DFT results

With transition-state theory on PBE0-D3(BJ)//ωB97M-V, we obtain for the gas-phase reaction Zr(nPr)4 → ZrH(nPr)3 + propene (remark: not checked against measurements; the saddle lies below the separated products) a common logarithm of the unimolecular rate coefficient in the high-pressure limit (s⁻¹), 200 °C of 0.9, a common logarithm of the unimolecular rate coefficient in the high-pressure limit (s⁻¹), 300 °C of 2.9 and a common logarithm of the unimolecular rate coefficient in the high-pressure limit (s⁻¹), 400 °C of 4.4.
Calculations on the gas-phase reaction InMe2(iBu) → InHMe2 + Me2C=CH2 with transition-state theory on PBE0-D3(BJ) (remark: not checked against measurements) yield a common logarithm of the unimolecular rate coefficient in the high-pressure limit (s⁻¹), 200 °C of -2.2, a common logarithm of the unimolecular rate coefficient in the high-pressure limit (s⁻¹), 300 °C of 0.4 and a common logarithm of the unimolecular rate coefficient in the high-pressure limit (s⁻¹), 400 °C of 2.3.
With transition-state theory on CCSD(T)//PBE0-D3(BJ), we obtain for the gas-phase reaction SiH3(OMe) → SiH4 + HCHO (remark: not checked against measurements) a common logarithm of the unimolecular rate coefficient in the high-pressure limit (s⁻¹), 200 °C of -22.4, a common logarithm of the unimolecular rate coefficient in the high-pressure limit (s⁻¹), 300 °C of -16.2 and a common logarithm of the unimolecular rate coefficient in the high-pressure limit (s⁻¹), 400 °C of -11.9.
With transition-state theory on PBE0-D3(BJ), we obtain for the gas-phase reaction Si(nBu)F3 → SiHF3 + C4H8 (C4H8: 1-butene) (remark: not checked against measurements) a common logarithm of the unimolecular rate coefficient in the high-pressure limit (s⁻¹), 200 °C of -22.4, a common logarithm of the unimolecular rate coefficient in the high-pressure limit (s⁻¹), 300 °C of -16.2 and a common logarithm of the unimolecular rate coefficient in the high-pressure limit (s⁻¹), 400 °C of -11.8.
Calculations on the gas-phase reaction GeH3(NEt2) → GeH3(NHEt) + C2H4 with transition-state theory on PBE0-D3(BJ) (remark: not checked against measurements) yield a common logarithm of the unimolecular rate coefficient in the high-pressure limit (s⁻¹), 200 °C of -15.8, a common logarithm of the unimolecular rate coefficient in the high-pressure limit (s⁻¹), 300 °C of -10.7 and a common logarithm of the unimolecular rate coefficient in the high-pressure limit (s⁻¹), 400 °C of -7.1.
With transition-state theory on CCSD(T)//PBE0-D3(BJ), we obtain for the gas-phase reaction SiMe3(OiPr) → SiHMe3 + Me2CO (remark: not checked against measurements) a common logarithm of the unimolecular rate coefficient in the high-pressure limit (s⁻¹), 200 °C of -20.2, a common logarithm of the unimolecular rate coefficient in the high-pressure limit (s⁻¹), 300 °C of -14.4 and a common logarithm of the unimolecular rate coefficient in the high-pressure limit (s⁻¹), 400 °C of -10.3.
With transition-state theory on CCSD(T)//PBE0-D3(BJ), we obtain for the gas-phase reaction Si(NMe2)3(O2CH) → SiH(NMe2)3 + CO2 (remark: not checked against measurements) a common logarithm of the unimolecular rate coefficient in the high-pressure limit (s⁻¹), 200 °C of -13.0, a common logarithm of the unimolecular rate coefficient in the high-pressure limit (s⁻¹), 300 °C of -8.5 and a common logarithm of the unimolecular rate coefficient in the high-pressure limit (s⁻¹), 400 °C of -5.3.
With transition-state theory on CCSD(T)//PBE0-D3(BJ), we obtain for the gas-phase reaction BCl2(NiPr2) → BHCl2 + iPrN=CMe2 (remark: not checked against measurements) a common logarithm of the unimolecular rate coefficient in the high-pressure limit (s⁻¹), 200 °C of -10.4, a common logarithm of the unimolecular rate coefficient in the high-pressure limit (s⁻¹), 300 °C of -6.2 and a common logarithm of the unimolecular rate coefficient in the high-pressure limit (s⁻¹), 400 °C of -3.2.
Calculations on the gas-phase reaction Sn(OEt)2 → SnH(OEt) + MeCHO with transition-state theory on PBE0-D3(BJ) (remark: not checked against measurements; the saddle lies below the separated products) yield a common logarithm of the unimolecular rate coefficient in the high-pressure limit (s⁻¹), 200 °C of -0.3, a common logarithm of the unimolecular rate coefficient in the high-pressure limit (s⁻¹), 300 °C of 2.1 and a common logarithm of the unimolecular rate coefficient in the high-pressure limit (s⁻¹), 400 °C of 3.8.
With transition-state theory on r2SCAN-D4//PBE0-D3(BJ), we obtain for the gas-phase reaction GaH2(NEt2) → GaH + HNEt2 (remark: not checked against measurements) a common logarithm of the unimolecular rate coefficient in the high-pressure limit (s⁻¹), 200 °C of -11.4, a common logarithm of the unimolecular rate coefficient in the high-pressure limit (s⁻¹), 300 °C of -7.1 and a common logarithm of the unimolecular rate coefficient in the high-pressure limit (s⁻¹), 400 °C of -4.0.
Calculations on the gas-phase reaction ZnMeEt → ZnHMe + C2H4 with transition-state theory on ωB97M(2)//PBE0-D3(BJ) (remark: not checked against measurements) yield a common logarithm of the unimolecular rate coefficient in the high-pressure limit (s⁻¹), 200 °C of -8.8, a common logarithm of the unimolecular rate coefficient in the high-pressure limit (s⁻¹), 300 °C of -5.0 and a common logarithm of the unimolecular rate coefficient in the high-pressure limit (s⁻¹), 400 °C of -2.3.
With transition-state theory on r2SCAN-D4//PBE0-D3(BJ), we obtain for the gas-phase reaction MoH(NMe2)3 → Mo(NMe2)2 + HNMe2 (remark: not checked against measurements; the saddle lies below the separated products; a ground state's spin is unsure; the products need a change of spin) a common logarithm of the unimolecular rate coefficient in the high-pressure limit (s⁻¹), 200 °C of -5.8, a common logarithm of the unimolecular rate coefficient in the high-pressure limit (s⁻¹), 300 °C of -2.5 and a common logarithm of the unimolecular rate coefficient in the high-pressure limit (s⁻¹), 400 °C of -0.2.
With transition-state theory on PBE0-D3(BJ), we obtain for the gas-phase reaction Ge(OtBu)2 → Ge(OH)(OtBu) + Me2C=CH2 (remark: not checked against measurements) a common logarithm of the unimolecular rate coefficient in the high-pressure limit (s⁻¹), 200 °C of -11.3, a common logarithm of the unimolecular rate coefficient in the high-pressure limit (s⁻¹), 300 °C of -6.9 and a common logarithm of the unimolecular rate coefficient in the high-pressure limit (s⁻¹), 400 °C of -3.8.
Calculations on the gas-phase reaction Ag(NEtMe) → Ag(NHMe) + C2H4 with transition-state theory on r2SCAN-D4//PBE0-D3(BJ) (remark: not checked against measurements; the program warned about an electronic state) yield a common logarithm of the unimolecular rate coefficient in the high-pressure limit (s⁻¹), 200 °C of -7.5, a common logarithm of the unimolecular rate coefficient in the high-pressure limit (s⁻¹), 300 °C of -3.9 and a common logarithm of the unimolecular rate coefficient in the high-pressure limit (s⁻¹), 400 °C of -1.3.
Calculations on the gas-phase reaction In(OiPr) → InH + Me2CO with transition-state theory on ωB97M(2)//ωB97M-V (remark: not checked against measurements; the saddle lies below the separated products) yield a common logarithm of the unimolecular rate coefficient in the high-pressure limit (s⁻¹), 200 °C of -1.3, a common logarithm of the unimolecular rate coefficient in the high-pressure limit (s⁻¹), 300 °C of 1.2 and a common logarithm of the unimolecular rate coefficient in the high-pressure limit (s⁻¹), 400 °C of 3.0.
Calculations on the gas-phase reaction AsH2(OEt) → AsH + EtOH with transition-state theory on r2SCAN-D4//PBE0-D3(BJ) (remark: not checked against measurements; the products need a change of spin) yield a common logarithm of the unimolecular rate coefficient in the high-pressure limit (s⁻¹), 200 °C of -8.7, a common logarithm of the unimolecular rate coefficient in the high-pressure limit (s⁻¹), 300 °C of -4.8 and a common logarithm of the unimolecular rate coefficient in the high-pressure limit (s⁻¹), 400 °C of -2.0.